reduced-density amorphous InGaZnO$_{4}$ (ρ = 4.75 g cm⁻³), O atom (bonded to 1 In and 2 Ga; 3.15 Å from the defect) at interstitial H (charge -1; as a hydroxyl; nearest metals Zn at 2.4 Å, Zn at 2.4 Å, Zn at 2.5 Å, Zn at 2.5 Å and Ga at 2.6 Å) by DFT-r2SCAN (remark: not checked against measurements; a learned potential made the glass; it may ionize in a larger cell; metals trap two of the electrons, and in HSE06 such forms are almost never as stable as charge +1; without the cell's charged background, about 0.2 eV higher per unit of positive charge; with the core hole its sign may differ) → initial-state O 1s binding-energy shift (relative to its element's mean in the defect-free film) 0.12 eV, initial-state O 1s binding-energy shift (relative to the same atom without the defect) -0.16 eV